DFT results

B2GP-PLYP-D3(BJ)//ωB97X-D3(BJ) gives the reaction Rh(NH2)3(g) + e⁻ → Rh(NH2)2⁻(g) + NH2(g) (remark: not checked against measurements; a ground state's spin is unsure) an Eth (thermochemical, 0 K) of 1.81 eV.
PBE0-D3(BJ)//ωB97X-D3(BJ) predicts that the gas-phase ion-pair formation e⁻ + BCl(OtBu) → B(OtBu)⁺ (as loosely held pieces) + Cl⁻ + e⁻ (remark: not checked against measurements) has an Eth (thermochemical, 0 K) of 7.90 eV.
PBE0-D3(BJ)//ωB97X-D3(BJ) predicts that the gas-phase dissociative ionization e⁻ + ZrCp2Me2 → ZrCpMe2 + Cp⁺ + 2 e⁻ (remark: not checked against measurements) has an Eth (thermochemical, 0 K) of 12.46 eV.
r2SCAN-D4//ωB97X-D3(BJ) predicts that the dipolar dissociation (DD) channel e⁻ + H3PO4 → [HOPO2OH]⁻ + H⁺ + e⁻ (gas phase) (parent molecule: phosphoric acid) (remark: not checked against measurements) has an Eth (thermochemical, 0 K) of 14.21 eV.
ωB97M-V//ωB97X-D3(BJ) gives ion-pair production in the gas phase (e + MoHCl3 → MoHCl2⁺ + Cl⁻ + e) (remark: not checked against measurements) an Eth (thermochemical, 0 K) of 9.07 eV.
r2SCAN-D4//ωB97X-D3(BJ) gives the gas-phase dissociative electron attachment e⁻ + NbEtCl4 → NbEtCl3⁻ + Cl (remark: not checked against measurements) an Eth (thermochemical, 0 K) of 1.46 eV.
ωB97M-V//ωB97X-D3(BJ) predicts that ion-pair production in the gas phase (e + PdOBr → PdBr⁺ + O⁻ + e) (remark: not checked against measurements; unsure, as CCSD(T) disagrees) has an Eth (thermochemical, 0 K) of 9.94 eV.
PBE0-D3(BJ)//ωB97X-D3(BJ) predicts that the gas-phase electron-impact dissociative ionization Ir(O)H + e⁻ → H⁺ + IrO + 2e⁻ (remark: not checked against measurements; a ground state's spin is unsure) has an Eth (thermochemical, 0 K) of 16.64 eV.
CCSD(T)//ωB97X-D3(BJ) gives the gas-phase dissociative ionization e⁻ + YI → Y⁺ + I + 2 e⁻ (remark: not checked against measurements; includes a large, rough spin-orbit shift; a ground state's spin is unsure) an Eth (thermochemical, 0 K) of 9.78 eV.
PBE0-D3(BJ)//ωB97X-D3(BJ) gives the gas-phase ion-pair formation e⁻ + Ca(allyl)2 → Ca(allyl)⁺ + allyl⁻ + e⁻ (remark: not checked against measurements) an Eth (thermochemical, 0 K) of 7.30 eV.
CCSD(T)//ωB97X-D3(BJ) gives the gas-phase dipolar dissociation e⁻ + PtH → Pt⁺ + H⁻ + e⁻ (remark: not checked against measurements) an Eth (thermochemical, 0 K) of 11.62 eV.
CCSD(T)//ωB97X-D3(BJ) gives gas-phase SH⁺ formation via e⁻ + SiF3(SH) → SiF3 + SH⁺ + 2e⁻ (remark: not checked against measurements) an Eth (thermochemical, 0 K) of 14.49 eV.
ωB97M-V//ωB97X-D3(BJ) predicts that the gas-phase dissociative electron attachment e⁻ + CuCp(PF3) → Cu(PF3)⁻ + Cp (remark: not checked against measurements) has an Eth (thermochemical, 0 K) of 2.56 eV.
PBE0-D3(BJ)//ωB97X-D3(BJ) gives the gas-phase dissociative ionization e⁻ + SiF2(NH3) → SiF(NH3)⁺ + F + 2 e⁻ (remark: not checked against measurements) an Eth (thermochemical, 0 K) of 12.33 eV.
r2SCAN-D4//ωB97X-D3(BJ) gives the gas-phase dissociative electron attachment e⁻ + AlMe2Et → AlMe2 + C2H5⁻ (remark: not checked against measurements) an Eth (thermochemical, 0 K) of 3.41 eV.
r2SCAN-D4//ωB97X-D3(BJ) predicts that the gas-phase dissociative ionization e⁻ + Sn(CH2SiMe3)Cl3 → Sn(CH2SiMe3)Cl2 + Cl⁺ + 2 e⁻ (remark: not checked against measurements) has an Eth (thermochemical, 0 K) of 16.70 eV.